Task: estimate the BEEF-vdW on rev-vdW-DF2 geometries result for an ordered monolayer of the thiol C12H26S (R-SH → RS* + ½ H2, R = dodecyl) on (10-10) face of bare ruthenium (4.36 molecules/nm², 1 per cell) (remark: not checked against measurements).
Answer: reaction energy per molecule relative to the uncoated surface and gas-phase molecules (negative = favorable) -2.78 eV and Φ_bare 4.96 eV

Q: What does PBEsol ΔSCF on r2SCAN+rVV10 geometries give for an N atom (bonded to 2 C and Mo; accepting an H bond from O) of intact adsorbed Mo(NMe2)4 on amorphous HfO2 surface at a coverage of 6.7 OH per nm² (surface concentration Γ = 0.84 nm⁻²) (remark: its lab check passed, but had no case like this; one small patch, and a learned potential made the glass; a lower magnetic state wasn't used; at best metastable, as a reacted form is lower)?
A: The N 1s core-level binding energy (CLBE, from the surface's pre-adsorption vacuum level, aligned to one measured peak) is 402.38 eV.

Task: estimate the HISS result for a carbon-for-oxygen substitution neighboring an arsenic-for-silicon substitution in quartz (silica) (space group P3221) (total magnetic moment 1 μB for q = +2 and 0 μB for q = +1) (remark: it has rearranged away from the named sites; the same atoms are lower as another defect; such barriers missed their lab check, and real ones can be far lower).
Answer: classical activation energy for hole capture at charge +1, from the CC diagram 0.01 eV and hole capture barrier from Marcus theory (initial charge state +1) 0.00 eV

Task: estimate the PBE0-D3(BJ)/SMD//B3LYP-D4 with 12 explicit outer waters result for NbO(OH)3(H2O)2 + C10H16N2O8 = NbO(C10H13N2O8)(H2O) + 4 H2O (aqueous) (ligand, in any protonation state: ethylenediaminetetraacetate) (remark: not checked against measurements, and ωB97M-V/SMD's mean absolute error on binding constants is 2.5 log units).
Answer: log K_eq at 25 °C 11.4

Task: estimate the DFT-PBEsol result for the band of the symmetric Si-C stretch of CH3 bonded to Si (one mode per cell) at the reacting site after the step O-H* + SiMe3(NMe2) → O-SiMe3* + HNMe2 on AlN(10-10) with OH and H coadsorbed one per site on all first-layer Al and N atoms respectively (0.9 nm² surface cell) (remark: not checked against measurements; the product may have lower forms).
Answer: absolute IR intensity A per cell (E-field perpendicular to the surface) 0.0 km/mol

Q: What does PBE0-D3(BJ) on r2SCAN+rVV10 geometries give for the reaction Ta-N + HCl → Ta-Cl + H-N of one molecule with one Ta-N bond in amorphous Ta3N5 (at one 1.92 Å bond picked for a low transition state, with the attacked Ta bonded to 5 N, and the leaving N to 3 Ta at angles of 104° and 141° to the bond) (remark: a learned potential made the glass; the molecule falls apart with no barrier; the attacked bond doesn't fully break)?
A: The theoretical band gap E_g of the simulation cell (Γ point, product) is 3.03 eV.

Task: estimate the B3LYP-D4/C-PCM result for the first transition state for breaking the Si-Ge bond between SiH(OH)2 and GeH3 (SiGe cluster model) by OH⁻ in the presence of N(CH3)4⁺ in water (3 further explicit waters, etchant at 1 mol/L, its parts already together, associative path; at this point: Si-O forms and 2 H transfers).
Answer: r(Si–Ge_leaving) 2.386 Å, magnitude of the imaginary frequency ν‡ 47 cm^-1, r(Si–O, forming) 2.650 Å and angle between the forming bond and the leaving-group bond 75 deg

Task: estimate the DFT-r2SCAN result for scandium diffusing by the vacancy mechanism in trigonal tantalum hemicarbide (Ta2C) (space group P-3m1) (substitutional on the Ta site, paired with V_Ta).
Answer: μ(Sc) in the lowest-energy state 0.2 μB, ΔV_rel (ground state) 0.3 Å3 and shortest Sc–C interatomic distance in the most stable configuration 2.26 Å

Q: What does r2SCAN ΔSCF on r2SCAN+rVV10 geometries give for a C atom (in CHO2; bonded to H and 2 O) of reacted HCOOH (split into CHO2 (on Ga) and H (on N)) on bare GaN(10-10) (coverage 1.01 per nm²) (remark: its lab check passed, but had no case like this; other products may be lower; less sure, as electrons probably drifted into a level that the hole pulls down)?
A: The C 1s core-level binding energy (CLBE, from the surface's pre-adsorption vacuum level, aligned to one measured peak) is 293.54 eV.

Task: estimate the binary-encounter-Bethe (BEB) theory on G0W0 levels//ωB97X-D3(BJ) result for gaseous SnF4(NMe3) (name: tetrafluoro(trimethylamine)tin) (remark: not checked against measurements).
Answer: total ionization cross section at an incident electron energy of 200 eV 15.3 Å², total ionization cross section at an incident electron energy of 500 eV 9.61 Å² and total ionization cross section at an incident electron energy of 1000 eV 5.98 Å²

Q: What does TASK give for Co on Si's site near the interface of pseudomorphic Si0.75Ge0.25 on Si(001) (2.1 Å into the Si0.75Ge0.25 from interface 1, site bonded to 4 Si) (remark: one site in one model; not converged with the cell's size)?
A: The effective U for charge state 0 is 0.26 eV.

Task: estimate the PBEsol at r2SCAN's lattice result for a hydrogen interstitial neighboring a vacancy on the oxygen sublattice in cubic scandium oxide (C1-symmetric defect with net charge 0) (remark: the H fills the vacancy).
Answer: mean separation of the defect's hydrogen atom from 2 neighbouring scandium atoms 2.148 Å

Task: estimate the DFT-HSE06 result for Nb on Al's site in alpha-Al2O3 (space group R-3c) (charge 0, spin 1, about C3 symmetry, nucleus: Al with 6 O at 1.84 to 1.98 Å, 3.57 Å from the atom with the most spin, mean of 3 alike) (remark: the sign means little, as η is near 1).
Answer: ²⁷Al C_Q 2.40 MHz and asymmetry parameter η 0.97

Task: estimate the DFT-HSE06 result for a silicon antisite on the carbon site neighboring a germanium-for-silicon substitution in 4H-silicon carbide (hexagonal Si site plus cubic (k) C site, M(q = +1) = 1 μ_B, M(q = 0) = 0 μ_B) (remark: the same atoms are lower as another defect; such barriers missed their lab check, and real ones can be far lower).
Answer: classical activation energy for hole capture at charge 0, from the CC diagram 0.00 eV and hole capture barrier from Marcus theory (initial charge state 0) 0.00 eV

Task: estimate the r2SCAN ΔSCF on r2SCAN+rVV10 geometries result for a C atom (in CH3; bonded to 3 H, and to 3 Cu of the surface) of the adsorbed product of the step AlMe2(OiPr) → AlMe(OiPr)* + Me* on clean (111) surface of copper (surface concentration Γ = 1.14 nm⁻²) (remark: its lab check passed, but had no case like this; the product may have lower forms).
Answer: C 1s core-level binding energy relative to E_F (calibrated against one experimental peak) 283.67 eV

Q: What does PW6B95-D3(BJ)//ωB97X-D3(BJ) give for the gas-phase protolysis MoCp2Cl2 + CH3OH → Mo(CH3O)CpCl2 + CpH (remark: the same calculation in ωB97M-V missed its lab check on activation energies; spin-contaminated)?
A: The ΔH‡ (298 K, singlet path, vs. separated reactants) is 129.9 kJ mol⁻¹.